Simulation summary

- Au4ZnCdSi2Se8 (space group Pm): PET-OMat-S+D3(BJ) (machine-learned potential) S-wave velocity of the polycrystalline material 1.092 km s⁻¹, Debye characteristic temperature from elastic data 127.4 K
- MnRu3In4Sn4 (space group P4): MACE-MPA-0 (machine-learned potential) S-wave velocity of the polycrystalline material 2.237 km s⁻¹, Debye characteristic temperature from elastic data 270.2 K
- Ca2Ag2CuNi7 (space group Pm): SevenNet-0 (machine-learned potential) S-wave velocity of the polycrystalline material 2.329 km s⁻¹, Debye characteristic temperature from elastic data 319.9 K
- SrCa3Rh2Ag2N2 (space group Fmmm): HSE06 S-wave velocity of the polycrystalline material 2.714 km s⁻¹, Debye characteristic temperature from elastic data 330.5 K
- InAlPSb (space group Cm): PET-OMAD-S (machine-learned potential) S-wave velocity of the polycrystalline material 2.315 km s⁻¹, Debye characteristic temperature from elastic data 257.6 K
- Nb2V3W3 (space group Cmmm): MACE-MPA-0 (machine-learned potential) S-wave velocity of the polycrystalline material 2.499 km s⁻¹, Debye characteristic temperature from elastic data 334.3 K
- Sc3TiCo16Au4 (space group P-43m): SevenNet-0 (machine-learned potential) S-wave velocity of the polycrystalline material 2.063 km s⁻¹, Debye characteristic temperature from elastic data 292.2 K
- BaGe7As3P9 (space group P1): SevenNet-l3i5 (machine-learned potential) S-wave velocity of the polycrystalline material 2.052 km s⁻¹, Debye characteristic temperature from elastic data 238.7 K
- Sc12SbAsSe10 (space group C2/m): PET-OMat-S (machine-learned potential) S-wave velocity of the polycrystalline material 2.652 km s⁻¹, Debye characteristic temperature from elastic data 319.3 K
- Mg2Hg2Zn3CdS8 (space group Pm): MACE-MPA-0 (machine-learned potential) S-wave velocity of the polycrystalline material 2.096 km s⁻¹, Debye characteristic temperature from elastic data 245.2 K
- Au2CuAg5 (space group I4/mmm): MACE-MPA-0 (machine-learned potential) S-wave velocity of the polycrystalline material 1.558 km s⁻¹, Debye characteristic temperature from elastic data 202.0 K
- Sr2RuCuO6 (space group I4/m): r2SCAN (remark: doubtful: it relaxed to a cell whose proportions differ from the given one's by over 8%) S-wave velocity of the polycrystalline material 2.932 km s⁻¹, Debye characteristic temperature from elastic data 429.5 K
- GaIn5P3Sb3 (space group Pmm2): PET-MAD-S 1.6 (machine-learned potential) S-wave velocity of the polycrystalline material 2.256 km s⁻¹, Debye characteristic temperature from elastic data 243.6 K
- Fe10B4GaGe (space group I422): MACE-MPA-0 (machine-learned potential) S-wave velocity of the polycrystalline material 3.643 km s⁻¹, Debye characteristic temperature from elastic data 558.7 K
- Zr6Ru2Li3Zn (space group I4mm): r2SCAN S-wave velocity of the polycrystalline material 2.480 km s⁻¹, Debye characteristic temperature from elastic data 314.4 K
- Cd4SeTeS2 (space group Amm2): Stillinger-Weber (force field) S-wave velocity of the polycrystalline material 2.400 km s⁻¹, Debye characteristic temperature from elastic data 262.5 K
- RbCdSbBr3Cl3 (space group P1): PET-OMat-S (machine-learned potential) S-wave velocity of the polycrystalline material 1.109 km s⁻¹, Debye characteristic temperature from elastic data 111.3 K
- KRb3AuBr2Cl (space group Pm): PET-OMAD-S (machine-learned potential) S-wave velocity of the polycrystalline material 1.375 km s⁻¹, Debye characteristic temperature from elastic data 135.7 K
- Sr4Pt4InGaSn6 (space group P1): PET-MAD-S 1.6 (machine-learned potential) S-wave velocity of the polycrystalline material 1.712 km s⁻¹, Debye characteristic temperature from elastic data 195.4 K
- Mg2Hf2Zn3Cd (space group Fmmm): PET-OMat-S (machine-learned potential) S-wave velocity of the polycrystalline material 2.312 km s⁻¹, Debye characteristic temperature from elastic data 288.5 K
- MgSn2Pb2Se5 (space group Cm): SevenNet-l3i5 (machine-learned potential) S-wave velocity of the polycrystalline material 1.779 km s⁻¹, Debye characteristic temperature from elastic data 195.7 K
- Sc8SnSiGe2S4 (space group C2/m): MACE-MPA-0 (machine-learned potential) S-wave velocity of the polycrystalline material 3.078 km s⁻¹, Debye characteristic temperature from elastic data 378.2 K
- ordered Zr2Al0.5In0.5 (space group Amm2): r2SCAN S-wave velocity of the polycrystalline material 2.870 km s⁻¹, Debye characteristic temperature from elastic data 342.6 K
- Cs3KSc2In2O8 (space group C2/m): SevenNet-l3i5 (machine-learned potential) S-wave velocity of the polycrystalline material 2.741 km s⁻¹, Debye characteristic temperature from elastic data 357.3 K
- Ba2Sb3AsP2 (space group P1): PET-OMAD-S (machine-learned potential) S-wave velocity of the polycrystalline material 1.833 km s⁻¹, Debye characteristic temperature from elastic data 196.1 K
- Hf2FeCoNi5 (space group P-1): MACE-MPA-0 (machine-learned potential) S-wave velocity of the polycrystalline material 2.590 km s⁻¹, Debye characteristic temperature from elastic data 367.0 K
- Al6B2N2AsP5 (space group P1): PET-OMat-S (machine-learned potential) S-wave velocity of the polycrystalline material 4.523 km s⁻¹, Debye characteristic temperature from elastic data 592.5 K
- K4Pt2Te3Se (space group Cm): PET-OMAD-S (machine-learned potential) S-wave velocity of the polycrystalline material 1.389 km s⁻¹, Debye characteristic temperature from elastic data 147.9 K
- InGa4PN3Sb (space group Cm): PET-OMat-S (machine-learned potential) S-wave velocity of the polycrystalline material 3.002 km s⁻¹, Debye characteristic temperature from elastic data 386.5 K
- Zn12SiGe5O24 (space group P1): rigid-ion Morse (force field) (remark: doubtful: the cell isn't fully relaxed) S-wave velocity of the polycrystalline material 2.649 km s⁻¹, Debye characteristic temperature from elastic data 377.9 K
- CoRu3Ag6Cu6 (space group Pm): MACE-MPA-0 (machine-learned potential) S-wave velocity of the polycrystalline material 2.162 km s⁻¹, Debye characteristic temperature from elastic data 295.2 K
- ordered Mg1.75Cd0.25Si (space group P-43m): PET-OMAD-S (machine-learned potential) S-wave velocity of the polycrystalline material 3.829 km s⁻¹, Debye characteristic temperature from elastic data 456.6 K